According to PBEsol at r2SCAN's lattice, substitutional O on the N site neighboring substitutional Ge on the Al site in AlN (charge state -2, Cs symmetry) has an average distance between the defect O and its 3 neighbouring Al atoms in a supercell of 72 lattice sites sampled at a single k-point of 1.809 angstrom. According to RPBE//rev-vdW-DF2, adsorbed HF + adsorbed O → adsorbed OH + adsorbed F over Ru(0001) has an activation energy Ea (reference: reactants adsorbed separately) of 0.24 eV.